{"formula": "isolated Co adatom on Ru(0001) with 25% Pb in the top layer", "xc": "DFT-PBEsol", "remark": "a lower site may have been missed; the added element's arrangement is assumed", "shortest adatom–Ru bond length at the saddle point of the hop with the lowest activation energy [Å]": 2.16, "saddle-point height over the outermost atom of the clean surface, lowest-energy hopping path [Å]": 1.09, "q_Bader(TS), lowest-barrier hop [e]": 0.08, "magnitude of the adatom's Hirshfeld spin moment at the transition state of the lowest-barrier hop [μB]": 1.50}